Within PBEsol, neutral V_As (next to 2 Al and 2 Ga) in InGaAlAs3 (space group Imm2, No. 44) (30-atom cell, from the pure elements) is found to have an energy of formation of 3.6 eV.
Neutral Br_Cl (site 1 of 3) in Tl5RbCl5Br (space group Pmmm, No. 47) (24-atom cell, from the pure elements) was studied in RPBE (remark: doubtful: it includes the strain energy of another functional's geometry), where its energy of formation equals 0.3 eV.
Neutral V_Ag in metallic silver (27-atom cell, from the pure elements) was studied in r2SCAN+D4 (remark: doubtful: it includes the strain energy of another functional's geometry), where its energy of formation equals 1.2 eV. As measured, Ag (fcc, Fm-3m) has a vacancy formation energy of 1.12 eV.
Neutral V_W in WMoC2 (space group Pmm2, No. 25) (32-atom cell, from the pure elements) was studied in PBEsol, where its energy of formation equals 6.6 eV.
Within SevenNet-l3i5 (machine-learned potential), neutral V_N in Ca2ZnN2 (space group I4/mmm, No. 139) (25-atom cell, from the pure elements) is found to have an energy of formation of 1.1 eV.
Within MACE-MPA-0 (machine-learned potential), a neutral O vacancy (next to 2 Nb) in Pb2TiNbO6 (space group P4/mmm) (30-atom cell, from the pure elements) is found to have an energy of formation of 5.0 eV.
Neutral Si_Ge (site 3 of 8) in Ge2Si (space group P3m1, No. 156) (36-atom cell, Si-rich) was studied in LDA (remark: doubtful: it includes the strain energy of another functional's geometry), where its energy of formation equals 0.2 eV.
Within PBEsol, neutral S_Sn (next to 1 S and 5 Se) in Sn4Se5S3 (space group Cm, No. 8) (24-atom cell, from the pure elements) is found to have an energy of formation of 2.2 eV.
Within SevenNet-l3i5 (machine-learned potential), neutral Nb_Ta in TaNbC2 (space group R-3m, No. 166) (28-atom cell, from the pure elements) is found to have an energy of formation of 0.2 eV.
A neutral Zn vacancy (site 5 of 7) in MgZn7O8 (space group P3m1) (48-atom cell, from the pure elements) was studied in PBEsol, where its energy of formation equals 5.5 eV.
Within PBE+D3(BJ), neutral V_S (next to 3 Nb) in NbMoS4 (space group P-6m2, No. 187) (24-atom cell, from the pure elements) is found to have an energy of formation of 2.8 eV.
Within LAK, neutral V_Nb in ZrNbC2 (space group R-3m, No. 166) (28-atom cell, from the pure elements) (remark: doubtful: it includes the strain energy of another functional's geometry) is found to have an energy of formation of 6.4 eV.
Within PBEsol, neutral V_B in InBP2 (space group R3m, No. 160) (28-atom cell, from the pure elements) is found to have an energy of formation of -1.3 eV.
A neutral Hf vacancy (site 3 of 3) in Hf5ZrN6 (space group P-6m2) (48-atom cell, from the pure elements) was studied in rev-vdW-DF2 (remark: doubtful: it includes the strain energy of another functional's geometry), where its energy of formation equals 4.4 eV.
Neutral P_N (site 3 of 3) in Ga5AlN5P (space group R3, No. 146) (24-atom cell, from the pure elements) was studied in PBEsol, where its energy of formation equals 2.4 eV.
Neutral V_Ta in HfTaSi2 (space group R-3m, No. 166) (28-atom cell, from the pure elements) was studied in PET-OMat-S (machine-learned potential), where its energy of formation equals 1.5 eV.
Within MACE-MPA-0 (machine-learned potential), neutral C_i in ZrTa5C6 (space group P-3m1, No. 164) (36-atom cell, from the pure elements) is found to have an energy of formation of 4.1 eV.
Within r2SCAN, neutral V_O (next to 2 Ta) in yttrium orthotantalate (space group I-4m2, No. 119) (30-atom cell, from the pure elements) is found to have an energy of formation of 6.7 eV.
Within r2SCAN, a neutral H interstitial in cotunnite-type CaH2 (space group Pnma) (24-atom cell, Ca-rich) is found to have an energy of formation of 2.8 eV.
A neutral Li interstitial in alpha-Ga2O3 (space group R-3c) (40-atom cell, O-rich) was studied in PBE (remark: doubtful: it includes the strain energy of another functional's geometry), where its energy of formation equals 1.0 eV.
Neutral V_In in ScInAl2O6 (space group R3, No. 146) (40-atom cell, from the pure elements) was studied in r2SCAN, where its energy of formation equals 8.6 eV.
Within r2SCAN, neutral V_Sn (site 3 of 4) in Sn4S7Se (space group Pm, No. 6) (24-atom cell, from the pure elements) (remark: doubtful: it includes the strain energy of another functional's geometry) is found to have an energy of formation of 4.5 eV.
Neutral V_Ir in LaIrSi3 (space group I4mm, No. 107) (25-atom cell, from the pure elements) was studied in r2SCAN, where its energy of formation equals 4.0 eV.
Within PW91, neutral V_Ti in Ti2AlC MAX phase (32-atom cell, from the pure elements) (remark: doubtful: it includes the strain energy of another functional's geometry) is found to have an energy of formation of 5.5 eV.